r2SCAN+rVV10 gives NbO2Cl (#40) a calculated energy gap of 2.7 eV.